According to r2SCAN+rVV10, the reaction [C5HF6O2]* + Mo(CO)6 → [C5HF6O2]Mo(CO)5* + CO at a full inhibitor layer of hexafluoroacetylacetone (enol) (bound by Hhfac → C5HO2F6* + ½ H2; 2.6 per nm²) on bare Mo(110) (1.54 nm² cell) (remark: not checked against measurements; a higher saddle may lie on the way; an unconfirmed saddle) has a TS energy relative to separated reactants of 3.03 eV and an E_a from the adsorbed state of 3.52 eV.
According to r2SCAN+rVV10, the reaction N-H* + HfCl4 → N-HfCl3* + HCl at a full inhibitor layer of acetic acid (bound by AcOH + NH2* → C2H3O2* + NH3; 4.3 per nm²), less one molecule per cell, on amorphous Si3N4 surface with 4.3 NH2 nm⁻² and 4.3 NH nm⁻² (1.16 nm² of surface per supercell) (remark: not checked against measurements; its edge-sharing tetrahedra may be unusually reactive; one patch of a glass that a learned potential made; the slab has a lower form) has a TS energy relative to separated reactants of -0.54 eV, an E_a from the adsorbed state of 1.58 eV, a change in transition-state energy due to the inhibitor (inhibited − uninhibited, most favorable site on each) of 0.75 eV, an energy of the adsorbed products relative to the separated reactants of -0.70 eV and a reaction energy to the fully separated products, referenced to the separated reactants of -0.60 eV.
According to optB88-vdW//r2SCAN+rVV10, the reaction MoCl5 → MoCl4* + Cl* at a full inhibitor layer of 3-hexyne (bound by hexyne → C6H9* + ½ H2; 3.2 per nm²), less one molecule per cell, on clean Ru(0001) (1.57 nm² of surface per supercell) (remark: not checked against measurements; an unconfirmed saddle) has a TS energy relative to separated reactants of -1.63 eV, an E_a from the adsorbed state of 0.57 eV and a change in transition-state energy due to the inhibitor (inhibited − uninhibited, most favorable site on each) of 3.32 eV.
According to ωB97M-V//r2SCAN+rVV10, the reaction O-H* + InMe3 → O-InMe2* + CH4 (InMe3 = trimethylindium) at a full inhibitor layer of (dimethylamino)trimethylsilane (bound by SiMe3(NMe2) + H* → SiC3H9* + C2H7N; 2.8 per nm²) on amorphous SiO2 with 4.1 OH/nm² (1.45 nm² of surface per supercell) (remark: not checked against measurements; one patch of a glass that a learned potential made; the slab has a lower form) has a TS energy relative to separated reactants of 0.68 eV, an E_a from the adsorbed state of 1.39 eV, a change in transition-state energy due to the inhibitor (inhibited − uninhibited, most favorable site on each) of 1.09 eV, an energy of the adsorbed products relative to the separated reactants of -0.92 eV and a reaction energy to the fully separated products, referenced to the separated reactants of -1.15 eV.
At the optB88-vdW//r2SCAN+rVV10 level, the reaction Ru(dmbd)(CO)3 → Ru(dmbd)(CO)2* + CO* (Ru(dmbd)(CO)3 = tricarbonyl(2,3-dimethylbutadiene)ruthenium) at a full inhibitor layer of butanethiol (bound by BuSH → C4H9S* + ½ H2; 5.6 per nm²), less one molecule per cell, on bare TiN(100) (1.78 nm² cell) (remark: not checked against measurements; a spectator ligand has slipped on or left its metal; from a constrained structure, not a true saddle; other bonds change too; the inhibitors move aside, over an unknown barrier; the reference layer relaxed to a lower form) shows a TS energy relative to separated reactants of 2.10 eV and a change in transition-state energy due to the inhibitor (inhibited − uninhibited, most favorable site on each) of 2.94 eV.
At the r2SCAN+rVV10 level, the reaction Hf(NMe2)4 → C8H23HfN4* + H* (by C-H scission; Hf(NMe2)4 = tetrakis(dimethylamido)hafnium) at a full inhibitor layer of butanethiol (bound by BuSH → C4H9* + S* + ½ H2; 2.7 per nm²) on clean W(110) (1.48 nm² of surface per supercell) (remark: not checked against measurements) shows a TS energy relative to separated reactants of -0.08 eV, an E_a from the adsorbed state of 0.81 eV, a change in transition-state energy due to the inhibitor (inhibited − uninhibited, most favorable site on each) of 3.53 eV and an energy of the adsorbed products relative to the separated reactants of -0.42 eV.
According to HSE06-D3(BJ)//r2SCAN+rVV10, the reaction O-[C4H12NSi]* + Mo(NtBu)2(NMe2)2 → O-Mo(NtBu)2(NMe2)* + [C4H12NSi]NMe2 (Mo(NtBu)2(NMe2)2 = bis(tert-butylimido)bis(dimethylamido)molybdenum) at a full inhibitor layer of bis(dimethylamino)dimethylsilane (bound by SiMe2(NMe2)2 + H* → SiC4H12N* + C2H7N; 1.8 per nm²), less one molecule per cell, on amorphous Al2O3 with 7.2 OH/nm² (1.11 nm² of surface per supercell) (remark: not checked against measurements; an unconfirmed saddle; one patch of a glass that a learned potential made; other bonds change too; the slab has a lower form) has a TS energy relative to separated reactants of 0.45 eV.
At the r2SCAN+rVV10 level, the reaction Si-O + HF → Si-F + H-O of one molecule with one Si-O bond in amorphous Zn2SiO4 network (for cleavage of one typical Si–O bond of length 1.63 Å, Si center bound to 4 O, departing O bound to 1 Si and 2 Zn, angles at O of 122° and 129° to the bond) (remark: barely checked against measurements; a learned potential made the glass; other bonds change too; probably about 0.2 eV too low, to judge by coupled cluster on molecules; the search is unsure in glasses with a metal; a higher saddle may lie on the way) shows an E(TS) − E(free molecule) − E(empty glass) of 1.25 eV.
According to rev-vdW-DF2//r2SCAN+rVV10, the reaction Hf(NO3)4 → Hf(NO3)3* + NO3* on amorphous HfO2 with 6.7 OH/nm² (1.19 nm² of surface per supercell) (remark: r2SCAN+rVV10 missed its lab check on barriers; a higher saddle may lie on the way; one patch of a glass that a learned potential made) has a TS energy relative to separated reactants of -1.75 eV.
According to optB88-vdW//r2SCAN+rVV10, the reaction Hf(OtBu)4 → C16H35HfO4* + H* (by C-H scission; Hf(OtBu)4 = tetrakis(tert-butoxo)hafnium) at a full inhibitor layer of 3-hexyne (bound by hexyne → C6H9* + ½ H2; 2.7 per nm²) on bare Cu(111) (1.48 nm² cell) (remark: not checked against measurements; the inhibitors move aside, over an unknown barrier) has a TS energy relative to separated reactants of 1.30 eV, an E_a from the adsorbed state of 2.68 eV, a change in transition-state energy due to the inhibitor (inhibited − uninhibited, most favorable site on each) of 1.14 eV and an energy of the adsorbed products relative to the separated reactants of 0.41 eV.
According to r2SCAN+rVV10, the reaction La-O + NH3 → La-NH2 + H-O of one molecule with one La-O bond in amorphous LaAlO3 (at one 2.45 Å bond picked as typical, with the attacked La bonded to 6 O, and the leaving O to 1 Al and 3 La at angles of 99°, 112° and 121° to the bond) (remark: barely checked against measurements; a learned potential made the glass; other bonds change too; probably about 0.2 eV too low, to judge by coupled cluster on molecules; the search is unsure in glasses with a metal; the attacked bond doesn't fully break; a higher saddle may lie on the way) has an E(TS) − E(free molecule) − E(empty glass) of 1.90 eV and an energy barrier relative to the most stable pre-reaction complex at the bond of 0.18 eV.
At the HSE06-D3(BJ)//r2SCAN+rVV10 level, the reaction O-[C3H9Si]* + Ru(EtCp)2 → O-Ru(EtCp)* + [C3H9Si]EtCp (Ru(EtCp)2 = bis(ethylcyclopentadienyl)ruthenium) at a full inhibitor layer of (dimethylamino)trimethylsilane (bound by SiMe3(NMe2) + H* → SiC3H9* + C2H7N; 2.8 per nm²), less one molecule per cell, on native copper oxide modeled as Cu2O(100) with 5.6 bridging OH nm⁻² (1.43 nm² of surface per supercell) (remark: not checked against measurements; from a constrained structure, not a true saddle) shows a TS energy relative to separated reactants of 4.60 eV and an E_a from the adsorbed state of 5.57 eV.
At the r2SCAN+rVV10 level, the reaction RuCpEt(CO)2 → C9H9O2Ru* + H* (by C-H scission; RuCpEt(CO)2 = dicarbonyl(cyclopentadienyl)(ethyl)ruthenium) on bare C54-TiSi2(001) (1.57 nm² cell) (remark: this method missed its lab check on barriers; the slab has a lower form) shows a TS energy relative to separated reactants of -1.97 eV.